Computed values

compound, symmetry, system, theory, remark, electron affinity [eV], expt.
BN, F-43m, "(110) surface, 3.8 Å film", PW91, -, 5.76, "BN (cubic, F-43m): electron affinity -0.3 eV"
GaAlSb2 (11-20), "R3m, #160", 8.8 Å film, HSE06@PBE, -, 3.73, -
clinopyroxene MgGeO3, C2/c, "(001) surface, 10.3 Å film", PBE+D3(BJ), -, 4.72, -
alpha-gallia (0001), -, 4.5 Å film, HSE06@PBE, -, 3.32, Ga2O3 (C2/m): electron affinity 4 eV
zinc-blende gallium(III) antimonide (1 1 0), -, 6.5 Å film, LAK, -, 4.55, "electron affinity 4.06 eV (single crystal, (110) face, photoelectric threshold minus gap)"
baddeleyite (zirconium oxide), -, "(0 0 1) surface plane, 10.4 Å film", PBEsol, -, 3.50, ZrO2 (phase not stated): electron affinity 2.5 eV
Hf2SeS3, -, sheet, PBE, -, 5.10, -
Mg2ZnO3 (1 0 0), "P2_1/m, #11", 5.1 Å film, LDA, -, 5.73, -
hafnium dioxide (HfO2), -, two-dimensional structure, PBE, -, 3.06, -
K2SnTe3 (0 0 1), "Cmce, #64", 4.4 Å film, PBE, -, 3.93, -
Si3GeSn2 (11-20), "P3m1, #156", "8.4 Å film, hydrogen-capped", PBE, -, 3.50, -
hafnium zirconate (HfZrO4), "Pmmn, #59", "(1 0 0) surface plane, 5.4 Å film", PBE0@PBE, -, 1.15, -
θ-aluminium oxide (1 0 0), "C2/m, #12", 17.4 Å film, MS2, -, 2.12, Al2O3 (phase not stated): electron affinity 1.92 eV
beta-germanium(IV) nitride (0001), -, 7.8 Å film, PBEsol, -, 5.28, -
lithium zinc thiophosphate (LiZnPS4), "I-4, #82", "(1 0 0) surface plane, 5.7 Å film", HSE06@PBE, -, 3.20, -
wurtzite indium(III) antimonide (10-10), -, 4.0 Å film, HSE06, -, 3.40, "InSb (zincblende, F-43m): electron affinity 4.72 eV (300 K)"
Mg2CdO3 (1 0 0), "C2/m, #12", 13.2 Å film, revPBE, -, 2.53, -
InGaPSb (11-20), "R3m, #160", 6.4 Å film, PBEsol, -, 4.60, -
hexagonal cadmium(II) sulfide (11-20), -, 8.3 Å film, BLYP, -, 4.04, CdS (P63mc): electron affinity 4.5 eV (approximate value)
Ga2TeSe, "R3m, #160", "two-dimensional structure, 1 layer", r2SCAN+D3(BJ), doubtful, 3.64, -
Mg3H2Cl4 (1 0 0), "I4/mmm, #139", 3.6 Å film, HSE06@PBE, -, 2.93, -
SnSiO4 (0 1 0), "Cmmm, #65", 9.7 Å film, LDA, -, 6.08, -
Ga4AlAs5 (1 0 0), "I-4, #82", 9.0 Å film, PBE+D4, -, 4.05, -
magnesium germanium nitride (MgGeN2), "P3m1, #156", "(11-20) surface plane, 4.8 Å film", HSE06@PBE, -, 4.05, -